Fe₉ZnGe₂ (space group P3̄m1, no. 164), double counting: fixed, bands: pbesol, kelvin: 600 by PBEsol+DMFT at 600 K with a fixed double counting, paramagnetic → paramagnet's gap by DMFT 0.0 eV, paramagnet's largest lasting local moment along one axis by DMFT 2.40 μB, largest instantaneous local moment along one axis by DMFT 2.65 μB